According to r2SCAN+rVV10, AcAs4LaTh2 (P2/m, #10) has a volume of 29 Å³/atom. At the r2SCAN level, Ga4Ir3Sr2Zn (P-4m2, #115) shows an electrons per atom (filled shells, Ga 4p) of 2.4 and a band centre from the Fermi level (filled shells, Ga 4p) of -3.20 eV. At the r2SCAN+rVV10 level, C11H13ClN2O5S (P-1, #2) shows an electrons per atom (filled shells, N 2p) of 2.6, a band centre from the valence band top (filled shells, N 2p) of -5.53 eV, an electrons per atom (filled shells, S 3p) of 1.5, a band centre from the valence band top (filled shells, S 3p) of -6.99 eV, an electrons per atom (filled shells, Cl 3p) of 5.1 and a band centre from the valence band top (filled shells, Cl 3p) of -2.23 eV. According to r2SCAN, AgLaNiP2 (P4/nmm, #129) has an interband ε2 (3 eV) of 13 and an interband ε2 (5 eV) of 8.7. According to r2SCAN, Ga4Sn4Sr3 (Immm, #71) has an energy of formation of -0.5 eV/atom. According to r2SCAN+rVV10, C7H3NO6U (P212121, #19) has a mean Bader basin volume (U) of 14.8 Å³, a mean Bader basin volume (C) of 9.0 Å³, a mean Bader basin volume (O) of 16.8 Å³, a mean Bader basin volume (N) of 12.8 Å³ and a mean Bader basin volume (H) of 6.2 Å³. According to r2SCAN, CoNiZr3 (C2/m, #12) has a permittivity at 633 nm (ε1) of -5.6 and a permittivity at 633 nm (ε2) of 23. At the r2SCAN+U level, Ba6ZnMn2Cl6F12 (P-3) shows a mean Bader basin volume (Ba) of 23.5 Å³, a mean Bader basin volume (Zn) of 10.4 Å³, a mean Bader basin volume (Mn) of 10.8 Å³, a mean Bader basin volume (Cl) of 27.9 Å³ and a mean Bader basin volume (F) of 14.6 Å³. At the r2SCAN level, Ba3IrKO6 (R-3c, #167) shows a hole mass (in the ab plane) of 14 m_e and a hole mass (along c) of 16 m_e. At the r2SCAN+rVV10 level, BaIrSr (P21/m, #11) shows a mean Bader basin volume (Ba) of 48.0 Å³, a mean Bader basin volume (Sr) of 35.5 Å³ and a mean Bader basin volume (Ir) of 36.3 Å³. At the r2SCAN level, ordered BaPt3Sb0.5P0.5 (C2/m, #12) shows an absorption of a small sphere in water (400 to 700 nm) of 19 μm²/μm³ and an absorption of a small sphere in water (700 to 1350 nm) of 6.1 μm²/μm³. At the r2SCAN+rVV10 level, BeCl5KSn (C2/c, #15) shows a theoretical least direct gap with spin-orbit coupling of 3.31 eV. At the r2SCAN+U level, BaF6V2 (P-31m, #162) shows a mean Bader basin volume (Ba) of 26.3 Å³, a mean Bader basin volume (V) of 10.4 Å³ and a mean Bader basin volume (F) of 16.1 Å³. According to r2SCAN shifted to the HSE06 gap, Tl2CuMnS4 (Fddd) has a refractive index at long wavelengths of 3.06, an electronic permittivity of 9.39, a refractive index at 589 nm of 2.79, a birefringence at long wavelengths of 0.472, a birefringence at 589 nm of 0.558 and an onset of direct absorption at 1 per μm of 1.13 eV. According to r2SCAN, Sc8CSe3S4 (R-3m) has an energy of formation of -1.9 eV/atom. According to r2SCAN+rVV10, C16H12N2O2 (P-1, #2) has an elastic constant (C24) of -8.9 GPa, an elastic constant (C25) of 0.2 GPa, an elastic constant (C26) of 3.4 GPa, an elastic constant (C34) of -5.3 GPa, an elastic constant (C35) of 3.6 GPa and an elastic constant (C36) of -2.7 GPa.